| formula | space group | system | theory | remark | result |
|---|---|---|---|---|---|
| silicon carbodiimide nitride | Aea2 | erbium-on-carbon substitution | G0W0 from r²SCAN + r²SCAN relaxation energies | the host's gap may be too narrow; the carriers may be the host's own; not converged with the cell's size; not checked against measurements; 4f levels left out | E(0/−1) - E_VBM 3.28 eV |
| near-interfacial C_i defect in an a-HfO2/a-InGaZn4O7 stack | - | 4.3 Å into the amorphous HfO2 from interface 1, bonded to 3 O at charge +4, bonded to 1 Hf + 2 O at charge +2 | HSE06 | one site in one model; this method missed its lab check | C-13 Fermi contact hyperfine constant A_iso of the most spin-polarized atom, charge state +3 348.9 MHz |
| cubic RuTi intermetallic | Pm-3m | vacancy-mediated migration of gold, substitutional on the Ru site, paired with a Ru vacancy, chemical potentials limited by the elemental phases or spontaneous vacancy formation, competing compounds neglected | optB86b-vdW on r²SCAN geometries | the same calculation in r2SCAN missed its lab check; an upper bound; diffusion in real samples may be far faster | E_a for diffusion, equilibrium c_v, Ru-rich 6.34 eV; E_a for diffusion, equilibrium c_v, Ti-rich 4.81 eV |
| TiSi | Pnma | dissolved V, rich limits set by the pure elements or spontaneous vacancies, ignoring other compounds | optB86b-vdW on r²SCAN geometries | the same calculation in r2SCAN missed its lab check | Ti-rich equilibrium activation enthalpy of diffusion via V_Ti, with its most stable site as the zero of energy 6.47 eV; equilibrium activation energy for diffusion by the Ti vacancy mechanism, relative to its most stable site (Si-rich limit) 4.92 eV |
| hydrolytic cleavage of the silicon–germanium bond of the SiGe model compound Si(OH)3-Ge(GeH3)3 by H2O in an aqueous medium | - | associative route in pure H₂O, 3 explicit waters in addition to the reactants | LC-ωPBE-D3(BJ)/SMD//B3LYP-D4 | this method missed its lab check; ωB97M-V's barriers for Ge and SiGe are far above those from measured etch rates | Δ‡G at 25 °C (greatest increase from the reactants or any preceding local minimum) 85.1 kJ mol⁻¹; log10 of the Eyring rate constant per bond (s⁻¹) in pure water at 25 °C -2.1 |
| near-interface N dangling bond back-bonded to two Si for Si3N4 on Si(001) | - | 3.0 Å into the amorphous Si3N4 from interface 1, total charge 0, reaction: N-H + H′2 → N-H′ + HH′ | r²SCAN + harmonic transition-state theory | one path at one site in one model; only H's modes are counted; no tunnelling; not checked against measurements | k_f,H/k_f,D at 125 °C 2.4; k_f,H/k_f,D at 400 °C 2.3 |
| clean Si(001)-2×1, calculated in a cell of four dimers | - | neutral S atom on Si's site, 1.18 nm² surface cell | HSE06-D3(BJ)//r²SCAN+rVV10 | r2SCAN+rVV10 missed its lab check; its electronic state is in doubt; the dopant has lost some of that site's bonds | layer-9-to-layer-6 segregation energy, negative values favour segregation -0.34 eV |
| monolayer MoS2 capped with amorphous HfO2 | - | O atom (bonded to 1 H at 0.96 Å and 2 Hf at 2.10 to 2.16 Å; bonded to the added H; 1.1 Å into the amorphous HfO2 from the interface) at Cl on S's site with added H (charge 0; spin moment 2 μB; 0.5 Å into the monolayer MoS2 from the interface) in a stack | HSE06 ΔSCF on HSE06+D3(BJ) geometries | atoms' shifts narrowly missed their lab check; one small model of the interface; the mean of any spin-split line | O 1s core-level shift with respect to the mean binding energy in the interior of a-HfO2 without the defect 1.66 eV |
| reaction Ti(CH3)2Cp2(g) + 6 SiH2I2(g) → TiSi2(s) + 6 C2H4(g) + 4 SiI2(g) + 4 HI(g) | - | - | ωB97M(2) with measured sublimation enthalpies and rev-vdW-DF2's formation energy of the solid | the same calculation in ωB97M-V missed its lab check | enthalpy change of the reaction at 298 K 9.12 eV |
| amorphous In-Ga oxide (In:Ga = 2:1) | - | O atom (neighbours In at 2.17 Å (which has 5 O), In at 2.18 Å (6 O), In at 2.18 Å (5 O), In at 2.29 Å (6 O)), defect-free, quenched sample 7, 1 eV broadening, energy scale calibrated to ZnO's measured peak | r²SCAN with a full core hole | such values missed their lab check; a learned potential made the glass | O K-edge absorption threshold (taken at a cross-section of 0.25 Mb) 531.77 eV; spectral centroid E_c of the oxygen K-edge absorption in the range 528 to 548 eV 538.00 eV; position of the 1st of 2 absorption peaks at the O K edge 533.5 eV; energy of the 2nd of 2 peaks in the O K-edge XANES 537.5 eV |
| hexagonal hafnium | P6_3/mmc | vacancy-mediated migration of scandium, substituting for Hf, as a complex with a vacant Hf site | PBEsol on r²SCAN geometries | the same calculation in r2SCAN missed its lab check on differences between solutes | activation energy for diffusion including vacancy formation, thermal equilibrium vacancies 3.30 eV; activation energy for diffusion with a frozen-in vacancy concentration 0.94 eV |
| amorphous Ga-Zn oxide (Ga:Zn = 1:2) | - | nearest metal to an H on metal at an O vacancy holding two H (charge 0) | r²SCAN | such values missed their lab check; a learned potential made the glass; some sites include a lasting rearrangement of the glass | magnitude of the strongest ⁷¹Ga NMR quadrupolar coupling C_Q among 7 such Ga sites 20.7 MHz; 1σ dispersion of the absolute quadrupole coupling constant C_Q of gallium-71 over 7 sites occupied by gallium 3.8 MHz |
| orthorhombic dinickel silicide | Pnma | bound P–vacancy pair, with the vacancy on the Si site,, phosphorus with 9 Ni in its first coordination shell | r²SCAN | - | energy quantum of the softest of the three localised phosphorus vibrations with the host held fixed 32 meV; P LVM energy (middle of 3 modes, fixed host) 42 meV; highest vibrational mode energy ħω of P (host atoms fixed) 43 meV |
| MgCl2(10-14) | - | ligand transfer Cl* + Hdmae → dmae* + HCl (dmae = 2-dimethylaminoethoxide), which hands dmae to a top Mg atom (originally bonded to 5 Cl), 1.56 nm² cell | r²SCAN+rVV10 | not checked against measurements; the product has a lower form | net reaction energy including product desorption, relative to the separated reactants -0.36 eV; E_des of the gaseous product 0.35 eV |
| amorphous oxide of Ga and Zn in the atomic ratio 1:1 | - | O atom (bonded to 1 Ga and 2 Zn at 1.81 to 1.94 Å), defect-free, melt-quenched sample 8 | HSE06 on r²SCAN geometries | such values missed their lab check; a learned potential made the glass; the sign means little, as η is near 1 | nuclear quadrupole coupling constant C_Q of ¹⁷O 3.84 MHz |
| Na adatom on Mo(100) | - | - | PBEsol | - | nearest-neighbour distance to Mo at the saddle point for the most facile hop 3.15 Å; elevation above the unadsorbed surface's outermost atom at the activated state of the easiest hop 2.62 Å; Bader charge at the saddle point of the lowest-barrier hop 0.71 e; abs(m_s) of the adatom from Hirshfeld partitioning, saddle point of the lowest-barrier hop 0.00 μ_B |